First-principles data

compound  case  functional  remark  ionization energy without geometry relaxation [eV]
gaseous PtOBr2  name: dibromooxoplatinum  B2GP-PLYP-D3(BJ)//ωB97X-D3(BJ)  not checked against measurements; a ground state's spin is unsure; lacks the spin-orbit correction  10.11